Simulation summary

Q: What does AK13 give for Cs₂Sn₂STe₂ (C2/m)?
A: The calculated direct band gap is 1.260 eV.

Q: What does PBEsol+U give for CrGaF₆ (P3̄) (remark: doubtful: it includes the strain energy of another functional's geometry)?
A: The energy relative to the ordered R3̄ structure is 0.134 meV/atom.

Task: estimate the hybrid DFT (HSE06) result for chalcopyrite AgGaS₂ (I4̄2d) (under biaxial strain of +1.6% in the (110) plane, other dimensions fixed) (remark: doubtful: two programs disagree under PBEsol).
Answer: strain energy per atom 4.595 meV/atom

Q: What does SCAN+rVV10 give for 1T-HfTe₂ (P3̄m1) (shear strain of +3.6% between the [112̄0] and [0001] directions)?
A: The N(E) within ~0.2 eV of EF is 0.201 states/eV per atom and the average Fermi velocity is 3.901 10⁵ m/s.